## CH<sub>2</sub> on clean RuAl(110), molecularly adsorbed at 1.00 per nm²
r2SCAN+rVV10 results
closest bonding distance of adsorbate C to surface Al: 2.19 angstrom
closest bonding distance of adsorbate C to surface Ru: 2.09 angstrom
largest change in C-H bond length on adsorption: 0.032 angstrom

## CH<sub>2</sub>CCH on Al-terminated θ-CuAl<sub>2</sub>(001)
rev-vdW-DF2 results
shortest interfacial C–Al bond, adsorbate C to surface Al: 2.00 angstrom
longest C-H bond length in the adsorbate: 1.11 angstrom
d<sub>max</sub>(C-C) within the adsorbate: 1.45 angstrom

## c-C(CH<sub>2</sub>)CHCHCHCH on Al<sub>3</sub>Sc(111) with mixed Al/Sc termination
rev-vdW-DF2 results
shortest interfacial C–Al bond, adsorbate C to surface Al: 2.09 angstrom
shortest interfacial C–Sc bond, adsorbate C to surface Sc: 2.50 angstrom
d<sub>max</sub>(C-C) within the adsorbate: 1.47 angstrom